First-principles data

Nb3 Ta1 (#225) by r2SCAN meta-GGA → electron mean free path λ (300 K) 2.562 nm
Ag1 S1 Te2 (#8) by r2SCAN meta-GGA → electron mean free path λ (300 K) 1.732 nm
As1 Pt1 Sr1 (#187) by DFT (PBEsol) → electron mean free path λ (300 K) 4.169 nm
C2 Ge1 Si2 Sn1 (#156), strained +5.4% in shear between [1-100] and [11-20] by DFT (PBEsol) → electron mean free path λ (300 K) 9.262 nm